- CrCuRb₂Se₄ [Fddd]: r2SCAN+rVV10 total magnetic moment per atom 0.1 Bohr magnetons per atom
- BiFeO₆Sb [P3̄]: r2SCAN+U total magnetic moment per atom 0.0 Bohr magnetons per atom
- B₂Ir₅Mn₂Sn [P4/mbm]: r²SCAN total magnetic moment per atom 0.0 Bohr magnetons per atom
- CaLa₃Mn₄O₁₀ [Pc]: r2SCAN+U total magnetic moment per atom 0.0 Bohr magnetons per atom